Computed values

crystal	symmetry	method	result
Cu2PdSnSe4	I-42m	r²SCAN	Fermi-level density of states g(E$_{F}$) in the presence of SOC 0.69 per eV per atom
La3Sb	Pm-3m	r2SCAN+rVV10	Fermi-level density of states g(E$_{F}$) in the presence of SOC 1.11 per eV per atom
Ag6ReCl12	R-3	r2SCAN+rVV10	Fermi-level density of states g(E$_{F}$) in the presence of SOC 0.41 per eV per atom
Pt$_{5}$Sb	Cmmm	r²SCAN	Fermi-level density of states g(E$_{F}$) in the presence of SOC 0.78 per eV per atom
IrPdZnAl	P4mm	r²SCAN	Fermi-level density of states g(E$_{F}$) in the presence of SOC 0.20 per eV per atom
TaNi$_{4}$Al$_{3}$	R$\bar{3}$m	r²SCAN	Fermi-level density of states g(E$_{F}$) in the presence of SOC 0.50 per eV per atom; atomisation energy per atom including spin-orbit effects 5.11 eV atom⁻¹
ZrPt2Ag	P4/mmm	r²SCAN	Fermi-level density of states g(E$_{F}$) in the presence of SOC 0.27 per eV per atom
Zr5FeSb3	P63/mcm	r²SCAN	Fermi-level density of states g(E$_{F}$) in the presence of SOC 0.56 per eV per atom
As1 Ge1 I2 La4	P2/m, monoclinic	r2SCAN+rVV10	Fermi-level density of states g(E$_{F}$) in the presence of SOC 0.49 per eV per atom
Fe$_{2}$Pt$_{2}$Cu$_{3}$	C2/m	r²SCAN	Fermi-level density of states g(E$_{F}$) in the presence of SOC 0.46 per eV per atom; atomisation energy per atom including spin-orbit effects 4.59 eV atom⁻¹
Hf3NbZn8	R3m	r²SCAN	Fermi-level density of states g(E$_{F}$) in the presence of SOC 0.49 per eV per atom; atomisation energy per atom including spin-orbit effects 3.28 eV atom⁻¹
Sc$_{5}$Co$_{2}$Bi	I4/mcm	r²SCAN	Fermi-level density of states g(E$_{F}$) in the presence of SOC 0.46 per eV per atom
YMg$_{2}$Au$_{2}$	P2$_{1}$/m	r²SCAN	Fermi-level density of states g(E$_{F}$) in the presence of SOC 0.41 per eV per atom
Ta$_{12}$Sn$_{3}$Sb	Pmmm	r²SCAN	Fermi-level density of states g(E$_{F}$) in the presence of SOC 1.05 per eV per atom
PdPtAuZn	F-43m	r²SCAN	Fermi-level density of states g(E$_{F}$) in the presence of SOC 0.28 per eV per atom
Pa$_{2}$Pt$_{4}$BeSi$_{3}$	P$\bar{4}$m2	r²SCAN	Fermi-level density of states g(E$_{F}$) in the presence of SOC 0.58 per eV per atom
CuAu$_{2}$GeTe$_{4}$	I$\bar{4}$	r2SCAN+rVV10	Fermi-level density of states g(E$_{F}$) in the presence of SOC 0.45 per eV per atom
NiSnSe$_{4}$	C2/m	r2SCAN+rVV10	Fermi-level density of states g(E$_{F}$) in the presence of SOC 0.11 per eV per atom
Ag$_{2}$Au$_{3}$Sn$_{2}$	C2/m	r²SCAN	Fermi-level density of states g(E$_{F}$) in the presence of SOC 0.33 per eV per atom
Sn3P4	C2/m	r²SCAN	Fermi-level density of states g(E$_{F}$) in the presence of SOC 0.27 per eV per atom
ScRu2Sb	Fm-3m	r²SCAN	Fermi-level density of states g(E$_{F}$) in the presence of SOC 0.04 per eV per atom
YIrSbO	P4/nmm	r²SCAN	Fermi-level density of states g(E$_{F}$) in the presence of SOC 0.31 per eV per atom
Ta$_{5}$W$_{4}$Al	P4/mmm	r²SCAN	Fermi-level density of states g(E$_{F}$) in the presence of SOC 0.51 per eV per atom; atomisation energy per atom including spin-orbit effects 7.29 eV atom⁻¹
Ti$_{2}$VIr$_{5}$	Pbam	r²SCAN	Fermi-level density of states g(E$_{F}$) in the presence of SOC 0.56 per eV per atom; atomisation energy per atom including spin-orbit effects 6.51 eV atom⁻¹
Ba$_{8}$IrPdAu$_{2}$	P2/m	r²SCAN	Fermi-level density of states g(E$_{F}$) in the presence of SOC 0.48 per eV per atom
Rh$_{6}$AuGa$_{5}$	Cmmm	r²SCAN	Fermi-level density of states g(E$_{F}$) in the presence of SOC 0.22 per eV per atom
Ti$_{3}$NbAu$_{2}$C$_{2}$	P3m1	r²SCAN	Fermi-level density of states g(E$_{F}$) in the presence of SOC 0.63 per eV per atom
Sc3Te4	Cmmm	r2SCAN+rVV10	Fermi-level density of states g(E$_{F}$) in the presence of SOC 0.34 per eV per atom
PuSi	Pnma	r²SCAN	Fermi-level density of states g(E$_{F}$) in the presence of SOC 0.75 per eV per atom
Ni$_{2}$PtCu	Cmmm	r²SCAN	Fermi-level density of states g(E$_{F}$) in the presence of SOC 0.88 per eV per atom; atomisation energy per atom including spin-orbit effects 4.60 eV atom⁻¹
YMg$_{3}$Au$_{2}$	Pmc2$_{1}$	r²SCAN	Fermi-level density of states g(E$_{F}$) in the presence of SOC 0.45 per eV per atom
La3Te5	P63/mcm	r2SCAN+rVV10	Fermi-level density of states g(E$_{F}$) in the presence of SOC 0.06 per eV per atom